Crystal & Symmetry & System & Theory & Remark & log10 of the equilibrium association constant K = [XY]/([X][Y]) in dilute solution at 100 °C (pair and free-solute concentrations per host atom) & log10 of the equilibrium association constant K = [XY]/([X][Y]) in dilute solution at 400 °C (pair and free-solute concentrations per host atom) \\
\hline
cubic Cu & Fm$\bar{3}$m & pair of substitutional zinc (replacing copper) and interstitial oxygen atoms, supercell with 108 lattice sites & r2SCAN & not checked against measurements; only an order of magnitude, with no vibrational entropy & 2.0 & 1.8 \\